DFT results

amorphous SiO₂ bearing 4.1 OH groups per square nanometer, N atom (in C4H12NSi; bonded to 2 C and Si; accepting an H bond from O) of the adsorbed product of the step O-H* + SiMe2(NMe2)2 → O-SiMe2(NMe2)* + HNMe2, 0.69 nm⁻² coverage by r2SCAN ΔSCF on r2SCAN+rVV10 geometries (remark: not checked against measurements; one small patch, and a learned potential made the glass; the surface is metastable, as it has a lower form; the product may have lower forms) → nitrogen 1s core-level shift (CLS) vs. the N atom with 2 C and one Si as nearest neighbours in the free SiMe2(NMe2)2 molecule 0.98 eV, initial-state contribution to ΔEB(N 1s), referenced to the N site with one Si and 2 C neighbors in Si(CH3)2[N(CH3)2]2(g) 1.66 eV, N 1s core-level shift due to final-state relaxation (reference: nitrogen attached to 2 C and one Si in an isolated SiMe2(NMe2)2 molecule) -0.68 eV
β-Si₃N₄(0001) (6.0 NH₂/nm², 6.0 NH/nm²), N atom (in BCl2H5HfN3; bonded to 2 H, B and Hf) of the adsorbed product of the step Hf-N-H* + BCl3 → Hf-N-BCl2* + HCl (earlier: HfCl4 binds at N-H and loses Cl as HCl, then NH3 replaces the grafted group's Cl with NH2, releasing HCl (three times)), 0.67 nm⁻² coverage by PBEsol ΔSCF on r2SCAN+rVV10 geometries (remark: not checked against measurements; the product may have lower forms) → XPS chemical shift of N 1s vs. N bonded to 3 H in NH₃(g) -3.03 eV